Compound, Case, Functional, Remark, Stable charge state q for any EF in the a-In2O3 gap [e]
N on O's site with added F near the interface of amorphous HfO2 on amorphous In2O3, 0.6 Å into the amorphous In2O3 from interface 1, HSE06, one site in one model; shallow levels aren't counted; the defect moves or rebonds away from this site; a more oxidized form may be more stable; its depth differs with its charge, 4